Calculated properties

a-InGaZnO (In:Ga:Zn = 3:1:2), O atom (bonded to 1 Ga and 3 Zn at 1.88 to 2.10 Å), defect-free, quenched sample 4 | r²SCAN with semicore states (remark: such values missed their lab check; a learned potential made the glass; the sign means little, as η is near 1) | ¹⁷O quadrupolar coupling constant C_Q 3.18 MHz
amorphous SiO2 with 4.1 OH per nm², reaction O-H* + SiCl4 → O-SiCl3* + HCl (first ligand exchange), 1.45 nm² cell | r²SCAN+rVV10 (remark: one patch of a glass that a learned potential made) | lower bound on the TS imaginary frequency 45 1/cm